Task: estimate the GGA-PBEsol result for the Ti₂SiGe(112̄0) surface in P6̄m2 (5.2 Å thin film).
Answer: density of states N(E) averaged over approximately E_F ± 0.2 eV 0.918 states/eV per atom

Task: estimate the r²SCAN result for the Hg_Ga defect (site 2 of 2) in Ga₂AlN₃ in P3m1 (on 1 of 8 sublattice sites).
Answer: total spin magnetic moment of the cell 1 μ_B and maximum local spin moment 0.232 μ_B

Task: estimate the PBEsol+U result for a neutral O vacancy in cubic SrTiO3 in Pm-3m (40-atom cell) (remark: doubtful: the moment doesn't fit the electron count, so bands are partly filled on this k-mesh).
Answer: total spin magnetic moment of the cell 1.287 μ_B and maximum local spin moment 0.371 μ_B

Task: estimate the DFT-LDA result for a (100)-cut slab of MnO₂ (thickness: approx. 9 Å) (remark: not the ground state).
Answer: magnetic moment 0.99 μ_B/atom

Task: estimate the r²SCAN result for Sn substituting for P (site 2 of 2) in Al4P3As in Amm2 (1 in 18).
Answer: a-axis lattice constant 3.938 Å, lattice constant b 7.802 Å, cell parameter along the c axis 11.17 Å, average distance from the dopant site to its 4 nearest neighbors 2.611 Å and ΔV_atom/V_atom 1.620 %

Task: estimate the r²SCAN+rVV10 result for Ti3Co3Si2Ge in P-6.
Answer: density of states N(E) averaged over approximately E_F ± 0.4 eV 0.632 states/eV per atom, electron spin polarization in an energy window around E_F 7.07 % and maximum local spin moment 0.518 μ_B

Q: What does GGA-PBEsol give for the (11-20) surface of NiAgIn3 in P3m1 (9.3 Å film)?
A: The density of states N(E) averaged over approximately E_F ± 0.2 eV is 0.474 states/eV per atom.

Q: What does GGA-PBEsol give for SnIrO₄ in I4₁md (remark: without LO-TO splitting)?
A: The highest-frequency Γ mode without LO–TO splitting is 762 cm^-1.

Q: What does vdW-DF-C09 give for the HfZrAs₄(100) surface in Pmn2₁ (5.5 Å thin film)?
A: The vacuum work function is 4.51 eV.

Q: What does GGA-PBEsol give for the (11-20) surface of IrCu in P-6m2 (6.6 Å film)?
A: The vacuum work function is 4.84 eV.

Task: estimate the r²SCAN+rVV10 result for the (100) surface of BeCdSn2P4 in I-4 (14.2 Å film).
Answer: surface energy γ 1.17 J m⁻²

Task: estimate the GGA-PBE result for ZrTiSi₄ in Amm2.
Answer: density of states N(E) averaged over approximately E_F ± 0.2 eV 0.236 states/eV per atom

Task: estimate the DFT-LDA result for the InGaN₂(112̄0) surface in P3m1 (8.4 Å thin film).
Answer: ionization potential 5.76 eV

Q: What does GGA-PBE give for LuAlO₃ in R3m?
A: The calculated largest spacing between adjacent energy levels near the Fermi level is 3.591 eV and the calculated ε(lowest unoccupied) − ε(highest occupied) is 3.591 eV.

Q: What does GGA-PBEsol give for the cubic Cs₃AlF₆(110) surface (6.5 Å thin film)?
A: The ionization potential is 6.29 eV.

Q: What does rVV10 give for PtS₂ in P3̄m1?
A: The calculated bandgap energy is 0.00 eV.
Experiment gives PtS2 (P-3m1) a band gap of 0.95 eV (layer-type structure).